DFT results

| formula | symmetry | system | measured | functional | remark | result |
|---|---|---|---|---|---|---|
| Ru2CuAl6 | C2/c, #15 | - | - | AM05 | - | near-Fermi-level density of states (DOS, window half-width ≈ 0.4 eV) 0.473 states/eV per atom |
| CaPdNi | Imma, #74 | - | - | SevenNet-0 (machine-learned potential) | - | lowest Γ-point phonon frequency excluding acoustic modes (imaginary reported as negative) 74.05 cm-1 |
| H4Pb2CuO4Cl2 | P4mm | - | refractive index = 1.98 (diaboleite, single crystal) | GW (G0W0@r²SCAN) | - | absorption edge at α = 10 μm⁻¹ 6.204 eV; R(589 nm) 8.295 %; n(589 nm) 1.809; k (589 nm) 0.000; n(193 nm) 2.221; k (193 nm) 0.290 |
| PbCd3S3Se | R3m | at 4 GPa | - | HSE06 | - | mean atomic volume 26.7 Å³ per atom |
| AlAsO4 | C2221 | on the lattice of GaAsO4 | - | SevenNet-l3i5+D3(BJ) (machine-learned potential) | - | arithmetic mean of the Voigt and Reuss shear moduli 22.56 GPa; VRH Young's modulus 46.89 GPa; Poisson's ratio ν_H in the Hill approximation 0.039; polycrystalline longitudinal elastic wave velocity v_l 3.864 km/s; isotropic aggregate V_S 2.676 km/s; Debye temperature from elastic constants 354.7 K |
| Y2Ir4InGe3 | P-4m2, #115 | - | - | r²SCAN+SOC | - | calculated band gap 0.00 eV |
| MoRuCoSi3 | Pmm2, #25 | - | - | r2SCAN | - | E_f -0.28 eV atom⁻¹ |
| NbSn2S6 | C2/m, #12 | +3% [001] uniaxial strain, lateral dimensions fixed | - | HSE06+D3(BJ) | - | calculated band gap 0.00 eV |
| CSe2 | P4_2/mnm, #136 | - | - | LDA | doubtful | hole effective mass m_h* harmonically averaged over directions 1.881 m₀ |
| CdHg2Zn2Te5 | R3m | - | - | r2SCAN | - | C13 27.77 GPa; C33 81.69 GPa; C44 14.28 GPa; Poisson's ratio ν_H in the Hill approximation 0.328; polycrystalline longitudinal elastic wave velocity v_l 3.163 km/s; isotropic aggregate V_S 1.602 km/s |
| Co5Ni7 | Cmmm, #65 | - | - | r2SCAN | - | near-Fermi-level density of states (DOS, window half-width ≈ 0.4 eV) 0.937 states/eV per atom; spin polarization around the Fermi energy -70.82 %; arithmetic mean of the Voigt and Reuss shear moduli 105.2 GPa; VRH Young's modulus 272.8 GPa; highest spin magnetic moment among all atomic sites 2.001 Bohr magnetons; Poisson's ratio ν_H in the Hill approximation 0.296 |
| Al5P2AsSb2 | Imm2, #44 | - | - | HSE06 | - | maximum first-shell bond length around antimony 2.613 Å |
| Ni5CuIn9 | P31m, #157 | - | - | HSE06 | - | near-Fermi-level density of states (DOS, window half-width ≈ 0.4 eV) 0.233 states/eV per atom |
| MgZrRhIn | F-43m, #216 | - | - | RPA@r²SCAN | - | E_f -0.52 eV atom⁻¹ |
| 2H-MoS2 | - | at p = 2 GPa | MoS2 (molybdenite, P63/mmc) at ambient pressure: density = 5.06 g/cm³ | r²SCAN+rVV10 | - | ρ 5.099 g/cm^3; mean NN distance 2.397 Å; minimum pair distance r_min around Mo sites 2.397 Å |
| Nb2MoRu4Ag | P4/mmm, #123 | - | - | r2SCAN | doubtful | unit-cell edge length c 6.417 Å |